Li5SbO5 in C2/m (+3% uniaxial strain parallel to [001]) was studied in PBEsol, where its longest distance from Li to its first shell of neighbours equals 2.236 Å and its mean transverse strain equals -0.445 %.

Li2TaNbO6 in C2 (+1.2% uniaxial strain parallel to [010]) was studied in PBEsol, where its longest distance from Li to its first shell of neighbours equals 2.074 Å and its mean transverse strain equals -0.110 %.

lithium metaniobate (LiNbO3) in C2/m (+0.5% uniaxial strain parallel to [010]) was studied in PBEsol, where its longest distance from Li to its first shell of neighbours equals 2.066 Å and its mean transverse strain equals -0.038 %.